Computed values

formula & system & method & remark & result \\
\hline
clean m-HfO₂(-111) & C atom (bonded to 3 H and C; one of 2 alike) of intact adsorbed iPrOH, θ = 0.76 nm⁻² & r2SCAN ΔSCF on r2SCAN+rVV10 geometries & its lab check passed, but had no case like this & C 1s BE (vs. E_vac of the adsorbate-free surface, one-point calibration to experiment) 290.36 eV \\
gaseous triethoxyborane (B(OEt)3) & C atom (bonded to 2 H, O and C; one of 3 alike), in the isolated-molecule limit & RPBE ΔSCF on r2SCAN+rVV10 geometries & - & C 1s ionization potential (IP, relative to vacuum, aligned to one experimental line) 291.89 eV; C 1s binding energy shift relative to C bonded to 4 H in gas-phase CH₄ 1.05 eV \\